compound  system  theory  remark  E_th (thermochemical, 0 K) [eV]
gas-phase dissociative electron attachment e⁻ + Sn(vinyl) → Sn⁻ + C2H3  -  r²SCAN-D4//ωB97X-D3(BJ)  not checked against measurements  1.14
CrF₄⁺ + O + 2e⁻ channel in electron ionization of gaseous CrOF₄  -  r²SCAN-D4//ωB97X-D3(BJ)  not checked against measurements; the double hybrid and the other functionals disagree  14.06
gas-phase ion-pair formation e⁻ + AlMe(OSiMe3) → AlMe⁺ + OSiMe3⁻ + e⁻  -  B2GP-PLYP-D3(BJ)//ωB97X-D3(BJ)  not checked against measurements  9.06
the gas-phase dissociative electron attachment e⁻ + SiPh(OMe) → Si(OMe) + Ph⁻  -  r²SCAN-D4//ωB97X-D3(BJ)  not checked against measurements  2.58
the gas-phase ion-pair formation e⁻ + ZnH(iPr) → ZnH⁻ + iPr⁺ + e⁻  -  B2GP-PLYP-D3(BJ)//ωB97X-D3(BJ)  not checked against measurements  9.24
gas-phase dissociative ionization e⁻ + SnMe2(SiH3) → SnMe(SiH3)⁺ (rearranged) + CH3 + 2 e⁻  -  r²SCAN-D4//ωB97X-D3(BJ)  not checked against measurements  8.84
gas-phase dissociative ionization e⁻ + AsH2Me → AsHMe⁺ + H + 2 e⁻  -  r²SCAN-D4//ωB97X-D3(BJ)  not checked against measurements  11.68
the gas-phase dissociative ionization e⁻ + SnH2(NH2)2 → SnH(NH2)2⁺ + H + 2 e⁻  -  CCSD(T)//ωB97X-D3(BJ)  not checked against measurements  9.71
electron-impact ionization of SnH₂(OH)(g) with fragmentation (ion: SnH₂⁺ as weakly associated fragments, neutral: OH, outgoing electrons: 2)  -  ωB97M-V//ωB97X-D3(BJ)  not checked against measurements  10.44
reaction Hf(SH)(g) + e⁻ → Hf(g) + SH⁺(g) + 2e⁻  -  CCSD(T)//ωB97X-D3(BJ)  not checked against measurements; an atom's spin-orbit lowering may be too small; the neutral has a lower form  14.15
gas-phase dissociative electron attachment e⁻ + BH2(NHtBu) → BH(NHtBu)⁻ + H  -  CCSD(T)//ωB97X-D3(BJ)  not checked against measurements  4.50
gas-phase dissociative ionization e⁻ + CF3CF=CHF → CF3CFCF⁺ (rearranged) + H + 2 e⁻  parent molecule: (Z)-1,2,3,3,3-pentafluoropropene  r²SCAN-D4//ωB97X-D3(BJ)  -  12.01
gas-phase dissociative electron attachment e⁻ + PH2(NHMe) → PH(NHMe)⁻ + H  -  CCSD(T)//ωB97X-D3(BJ)  not checked against measurements  2.51
gas-phase ion-pair formation e⁻ + SiH2(NHtBu)2 → SiH2(NHtBu)⁻ + NHtBu⁺ (rearranged) + e⁻  -  ωB97M-V//ωB97X-D3(BJ)  not checked against measurements  8.10
gas-phase dissociative electron attachment e⁻ + Mo(iPrCp)H2 → MoH2⁻ + iPrCp  -  PBE0-D3(BJ)//ωB97X-D3(BJ)  not checked against measurements  2.38
gas-phase ion-pair formation e⁻ + Bi(vinyl) → Bi⁺ + C2H3⁻ + e⁻  -  PBE0-D3(BJ)//ωB97X-D3(BJ)  not checked against measurements; an atom's spin-orbit lowering may be too small  9.01